Calculated properties

Task: estimate the r2SCAN result for As-site Si (Si(As)) (next to 3 Al and 1 Ga) in AlGa2As2Sb in P3m1 (1 of 8 replaced).
Answer: substitution energy 1.66 eV

Task: estimate the PBE result for Ti-site Zr (Zr(Ti)) in titanium monosilicide in Cmmm (1 of 16 replaced).
Answer: substitution energy 0.13 eV

Q: What does PBE give for Al-site Hg (Hg(Al)) (next to 3 As and 1 P) in ordered AlP0.5As0.5 in P3m1 (1 of 18 replaced)?
A: The substitution energy is 2.15 eV.

Task: estimate the PBE result for Si-site B (B(Si)) in α-cristobalite silica (1 of 8 replaced).
Answer: substitution energy 4.06 eV

Q: What does PBEsol give for Si-site B (B(Si)) (site 3 of 3) in Si3C in Imm2 (1 of 24 replaced)?
A: The substitution energy is 0.82 eV.

Task: estimate the SevenNet-0 (machine-learned potential) result for B substituting for C in Ti4CN3 in R-3m (1 in 4).
Answer: substitution energy 0.97 eV

Q: What does PBEsol give for Si-site Al (Al(Si)) (site 3 of 5) in Sn2Si5Ge7 in Cm (1 of 15 replaced) (remark: doubtful)?
A: The substitution energy is -0.15 eV.

Q: What does PBE+D3 give for Te-site Bi (Bi(Te)) in Ag2Mg3Te4 in P-43m (1 of 16 replaced) (remark: doubtful: it includes the strain energy of another functional's geometry)?
A: The substitution energy is 2.16 eV.

Q: What does PBE+rVV10L give for O-site Cl (Cl(O)) (4-fold site) in M'-type yttrium tantalate (1 of 16 replaced) (remark: doubtful: it includes the strain energy of another functional's geometry)?
A: The substitution energy is 5.35 eV.

Q: What does optB88-vdW give for Sb substituting for Te in MoReS3Te in P3m1 (1 in 4) (remark: doubtful: it includes the strain energy of another functional's geometry)?
A: The substitution energy is -0.25 eV.

Task: estimate the SevenNet-0+D3(BJ) (machine-learned potential) result for Sn substituting for Sb (site 2 of 4) in Sb4S5Se in P1 (1 in 12).
Answer: substitution energy -0.39 eV

Q: What does PBE give for Si-site Ga (Ga(Si)) in silicon carbide in R3m (-1% (111) epitaxial strain, dopant fraction 1/16) (remark: doubtful)?
A: The substitution energy is 2.56 eV.

Q: What does LDA give for Se-site Sb (Sb(Se)) in MoTiSe2Te2 in P-6m2 (1 in every 8, with -0.8% equibiaxial strain parallel to (0001) in the ordered crystal's frame) (remark: doubtful: it includes the strain energy of another functional's geometry)?
A: The substitution energy is 1.58 eV.

Task: estimate the PET-MAD-S 1.6 (machine-learned potential) result for Zr-site Hf (Hf(Zr)) in WZrCO in R3m (1 of 7 replaced).
Answer: substitution energy -0.20 eV

Task: estimate the PBE+D3(BJ) result for Mo-site Nb (Nb(Mo)) in ordered W0.5Mo0.5Te2 in P-6m2 (1 of 4 replaced).
Answer: substitution energy -0.45 eV

Q: What does r2SCAN give for Ga-site Zn (Zn(Ga)) (site 2 of 5) in Al2Ga5As7 in Cm (1 of 15 replaced) (remark: doubtful: it includes the strain energy of another functional's geometry)?
A: The substitution energy is 0.82 eV.

Q: What does r2SCAN give for Br substituting for Se in a sheet of GaSe (1 in 18) (remark: doubtful: it includes the strain energy of another functional's geometry)?
A: The substitution energy is 1.55 eV.

Task: estimate the PBEsol result for Cr substituting for Ni (site 1 of 2) in Ni2HfTiO6 in R3 (1 in 8).
Answer: substitution energy -2.20 eV

Task: estimate the PET-OMat-S (machine-learned potential) result for Ti-site Zr (Zr(Ti)) in VTiSi4 in C2 (1 of 6 replaced).
Answer: substitution energy 0.07 eV

Q: What does r2SCAN give for Ni-site Ga (Ga(Ni)) in Ni2CoFe3 in Pmmm (1 of 12 replaced) (remark: doubtful: it includes the strain energy of another functional's geometry)?
A: The substitution energy is -0.15 eV.

Q: What does PET-OMat-S (machine-learned potential) give for Ge substituting for Pb in rock-salt PbSe in Fm-3m (1 in 16)?
A: The substitution energy is 0.84 eV.

Task: estimate the r²SCAN+D3(BJ)-ATM result for N-site O (O(N)) (site 1 of 5) in In2Sc2YN5 in Imm2 (1 of 15 replaced) (remark: doubtful: it includes the strain energy of another functional's geometry).
Answer: substitution energy -2.30 eV

Task: estimate the MACE-MPA-0 (machine-learned potential) result for Pb substituting for Sn (site 1 of 3) in Au2CuSn3 in P-3m1 (1 in 18).
Answer: substitution energy 0.29 eV

Q: What does PBE give for Ti substituting for Hf (next to 6 C) in Hf4C3N in Pm-3m (1 in 16)?
A: The substitution energy is 0.43 eV.

Q: What does SevenNet-0 (machine-learned potential) give for Ge substituting for Si (next to 5 Si and 5 Ti) in HfTi3Si8 in C222 (1 in 24)?
A: The substitution energy is 0.21 eV.

Q: What does LDA give for Se-site N (N(Se)) in rock-salt lanthanum monoselenide (1 of 16 replaced)?
A: The substitution energy is 1.50 eV.

Task: estimate the PET-MAD-S 1.6 (machine-learned potential) result for N-site C (C(N)) (next to 3 V and 3 Zr) in VZr2N3 in P-3m1 (1 of 12 replaced).
Answer: substitution energy 1.12 eV

Q: What does vdW-DF-C09 give for S-site P (P(S)) in PtSnSSe3 in P3m1 (1 of 4 replaced) (remark: doubtful: it includes the strain energy of another functional's geometry)?
A: The substitution energy is 1.28 eV.

Q: What does PBE give for Al-site Si (Si(Al)) in titanium aluminide in P-6m2 (1 of 18 replaced)?
A: The substitution energy is -0.46 eV.

Q: What does r2SCAN give for S-site I (I(S)) in 2H-MoSSe in P6_3mc (+1.5% (0001) epitaxial strain, dopant fraction 1/8) (remark: doubtful: it includes the strain energy of another functional's geometry)?
A: The substitution energy is 2.07 eV.

Q: What does PBE give for Mn substituting for W in TaW2Si6 in C2/m (1 in 6)?
A: The substitution energy is 0.41 eV.

Q: What does PBE give for Si-site Ge (Ge(Si)) in disilicon dinitride oxide in Cmc2_1 (1 of 12 replaced) (remark: doubtful)?
A: The substitution energy is 2.84 eV.